Compound, Space group, Functional, Result, observed
theta-Al2Cu, -, DFT (PBEsol), unit-cell parameter a 5.989 Å; c 4.827 Å; crystal density 4.509 g/cm3; mean nearest-neighbour (NN) spacing 2.508 Å; minimum interatomic distance 2.413 Å, "a = 6.062, c = 4.89 Å (tetragonal), density 4.27 g/cm³ (θ)"
tetragonal Co2ZnSn, P4/mmm, DFT (PBEsol), unit-cell parameter a 3.023 Å; c 5.668 Å; crystal density 9.682 g/cm3; mean nearest-neighbour (NN) spacing 2.548 Å; minimum interatomic distance 2.530 Å, -
rhombohedral MgPt2In3, R3m, DFT (PBE), unit-cell parameter a 4.549 Å; c 22.23 Å, -
orthorhombic Cs2Pd3Se4, Fmmm, DFT (r2SCAN), unit-cell parameter a 6.559 Å; cell length b 11.17 Å; c 14.56 Å; crystal density 5.611 g/cm3; mean nearest-neighbour (NN) spacing 2.761 Å; mean Pd–neighbor distance (4 nearest neighbors) 2.476 Å, -